First-principles data

Pt3PdSi4 [Pm], neutral Pd vacancy, 32-atom cell, from the pure elements
functional: r²SCAN
formation energy: 1.67 eV

chalcopyrite MgSiAs2 [I-42d], neutral Mg-on-Si antisite, 32-atom cell, from the pure elements
functional: GGA-PBEsol
remark: doubtful
formation energy: 1.30 eV